DFT results

In4O5(NO3)2 (C2/c, no. 15) was studied in r2SCAN+rVV10, where its heat of formation equals -1.15 eV per atom.
CuAlSeS (I2_12_12_1, no. 24) was studied in hybrid DFT (HSE06), where its calculated minimum vertical gap between the valence and conduction bands equals 2.63 eV.
Within the Boltzmann equation for a metal (r2SCAN, scaled by Ziman's formula, with PBEsol's spin-orbit correction), TaWMo2 (Fm-3m, no. 225) (spin-orbit: if heavy) is found to have a phonon-limited resistivity at 77 K from the Ziman formula (r2SCAN, including any spin-orbit correction) of 0.64 micro-ohm cm.
LiCd3 (Pm-3m, no. 221) was studied in DFT (LDA), where its heat of formation equals -0.19 eV per atom.